Calculated properties

According to DFT-LDA, TaRhIr2 [P4/mmm, tetragonal] has a density of states within about 0.2 eV of the Fermi level of 0.389 states/eV per atom and a mean Fermi velocity of 6.242 10⁵ m/s.
According to r²SCAN+SOC, CuGePTe [R3m, rhombohedral] has a density of states within about 0.2 eV of the Fermi level of 0.276 states/eV per atom and a mean Fermi velocity of 4.003 10⁵ m/s.
At the HSE06 hybrid DFT level, ScRhPtAu [Pmmm, orthorhombic] shows a density of states within about 0.2 eV of the Fermi level of 0.535 states/eV per atom, a mean Fermi velocity of 4.645 10⁵ m/s, a shear modulus (Hill average) of 83.36 GPa, a Young's modulus (Hill average) of 217.5 GPa, a Poisson's ratio (Hill average) of 0.305 and a longitudinal speed of sound in a polycrystal of 4.593 km/s.
At the HSEsol level, Rb2WOCl5 [I4mm, tetragonal] shows a density of states within about 0.2 eV of the Fermi level of 0.377 states/eV per atom.